Crystal & Space group & System & Functional & Remark & Result \\
\hline
zinc-blende AlAs & F-43m, no. 216 & Sb dopant on an As site (SbAs), neutral, 1e20 defects/cm³, 300 K, relaxation-time approximation & PBEsol (partly with r2SCAN force constants) + T-matrix and Boltzmann transport & the same calculation in r2SCAN missed its lab check & phonon frequency (below which 50% of the heat is carried) 1.6 THz; phonon mean free path (below which 50% of the heat is carried) 300 nm \\
baddeleyite-type HfO2 & - & O–H defect pair (O_{i}–H_{i}), in its lowest form at each charge & HSE06 & the pair may not be bound; not checked against measurements & relaxation volume (charge +2, Fermi level at the valence band top) 8.7 Å³; relaxation volume (charge +2, Fermi level at the conduction band bottom) 8.9 Å³ \\
As2Se3 & C2/m & interstitial O & DD-RSH-CAM & a lower state may be missing; this method missed its lab check & transition level above valence band (0/-2) 0.50 eV; transition level below conduction band (0/-2) 0.44 eV \\
low-density a-InGaZnO4 (ρ = 4.75 g/cm³) & - & O atom (bonded to 1 Ga and 2 Zn; 3.84 Å from the defect) at interstitial H (charge -1; as a hydroxyl; nearest metals Zn at 2.4 Å, Zn at 2.4 Å, Zn at 2.5 Å, Zn at 2.5 Å and Ga at 2.6 Å) & r2SCAN & such values missed their lab check; a learned potential made the glass; it may ionize in a larger cell; metals trap two of the electrons, and in HSE06 such forms are almost never as stable as charge +1 & quadrupole coupling C_Q of ¹⁷O 5.07 MHz; field-gradient asymmetry η 0.22 \\
the third intermediate in the aqueous cleavage of the Ge-N bond of Ge(OH)3-NHGeH3 (a cluster model of germanium oxynitride) by F⁻ & - & 3 further explicit waters, etchant at 1 mol/L, associative path; at this point: adduct & ωB97M-V/SMD//B3LYP-D4 & - & Ge-N Wiberg bond order (bond to the leaving group) 0.42; intrinsic atomic orbital charge on the central Ge 1.68 e; intrinsic atomic orbital charge on the leaving N -0.86 e; Ge-F Wiberg bond order (new bond) 0.46 \\
pristine (110) facet of rutile-type SnO2 & - & - & r2SCAN ΔSCF on r2SCAN+rVV10 geometries & its lab check passed, but had no case like this & core-level O 1s binding energy (interior line, about 6 Å deep, from the vacuum level, calibrated to one measured line) 536.94 eV \\
MoO2Br2(ads) on Mo(110) & - & - & detailed balance with unit sticking on RPBE//rev-vdW-DF2 & the same calculation in rev-vdW-DF2 missed its lab check on binding energies & log10 of the desorption rate constant in s⁻¹ (200 °C) -16.2; log10 of the desorption rate constant in s⁻¹ (300 °C) -10.3; log10 of the desorption rate constant in s⁻¹ (400 °C) -6.1 \\
amorphous SiO2 surface with an OH density of 4.1 nm⁻² & - & acetic acid adsorbed, 1.45 nm² cell & r2SCAN+rVV10 & not checked against measurements; one patch of a glass that a learned potential made; the slab has a lower form & molecular adsorption energy (negative if bound) -1.10 eV \\
2H-WSe2 & - & Pd dopant on a W site (PdW) & DD-RSH-CAM & less sure for a partly filled d or f shell & transition level above valence band (+1/0) 0.23 eV; transition level below conduction band (+1/0) 1.28 eV; transition level above valence band (0/-1) 0.74 eV; transition level below conduction band (0/-1) 0.77 eV \\
gas-phase dissociation GaMe2Et⁻ → GaMe2 + C2H5⁻ & - & - & ωB97M-V//ωB97X-D3(BJ) & not checked against measurements; the ion is at best metastable & dissociation energy at 0 K 3.07 eV \\
B2 IrAl & - & averaged over orientations, single crystal with fully diffuse surfaces & RPBE + a Boltzmann size-effect model & not checked against measurements; its bulk resistivity comes from a calculation that missed its lab check & square-wire resistivity at 295 K (5 nm wide) 51.6 μΩ cm; square-wire resistivity at 295 K (10 nm wide) 29.4 μΩ cm; square-wire resistivity at 295 K (20 nm wide) 17.6 μΩ cm; square-wire resistivity at 295 K (50 nm wide) 9.81 μΩ cm \\
clean Ge(001)-(2×1) under +1.5% biaxial strain & - & reaction GeH4(g) → GeH3* + H* (dissociative adsorption) at the two atoms of one dimer (bare Ge and bare Ge), 2.64 nm² cell & r2SCAN+rVV10 & - & zero-point correction to the activation barrier (from the adsorbed state) -0.05 eV; zero-point correction to the transition-state energy (relative to the separated reactants) -0.03 eV; zero-point correction to the adsorption energy before reaction 0.02 eV; zero-point correction to the reaction energy (from the separated reactants to the product) 0.03 eV \\